crystal	space group	system	method	remark	result
monoclinic InGaZnO4	P2/m, monoclinic	substitutional Sn impurity at the Ga site next to a vacancy on the Zn sublattice, Ga and Zn ordered in rows, charge 0, spin 1/2, about C1 symmetry, nucleus: O with 3 In at 2.20 to 2.22 Å, with the most spin	DFT-HSE06	this charge is never the stable one	isotropic ¹⁷O hyperfine coupling a -49.8 MHz; axial ¹⁷O hyperfine coupling b (A∥ = a + 2b) -124 MHz; quadrupole coupling eQVzz/h of ¹⁷O -13.8 MHz; field-gradient asymmetry η 0.01; net spin on the atom (in its Voronoi cell) 0.844 electrons; net s spin on the atom (in its PAW sphere) 0.013 electrons
amorphous SiO2 with a free OH density of 1.4 nm⁻²	-	etch step (*O)3Si(OH) + HF(g) + HF(g) → (*O)2SiF(OH) + *OH + HF(g) (HF breaking the Si-O back bond, with a second HF as the proton's relay), Si center with Si-O distances of 1.62, 1.63, 1.65 and 1.66 Å before reaction, 1.66 Å bond cleaved, 1.45 nm² simulation cell	transition-state theory on HSE06-D3(BJ)//r2SCAN+rVV10 with a ωB97M-V cluster correction	r2SCAN+rVV10 missed its lab check on barriers; a higher saddle may lie on the way; a lower adsorbed state, with the proton already passed, may exist; one patch of a glass that a learned potential made; one site of one small amorphous model; the surface is metastable, as it has a lower form	log10 of the rate constant of crossing the barrier in s⁻¹ (from the adsorbed state, 25 °C) -3.8; log10 of the rate constant of crossing the barrier in s⁻¹ (from the adsorbed state, 250 °C) 3.3; log10 of the rate constant of crossing the barrier in s⁻¹ (from the adsorbed state, 600 °C) 7.1